Computed values

compound, space group, functional, formation energy [eV per atom]
trigonal YSc2N3, #164, PET-MAD-S 1.6 (machine-learned potential), -2.1